According to r2SCAN+D4, MgHfTe$_2$IBr [P3m1] has a shear modulus of 13 GPa and a Young's modulus of 32 GPa.

According to r2SCAN+rVV10, KPbAs [Pnma] has a shear modulus of 8 GPa and a Young's modulus of 21 GPa.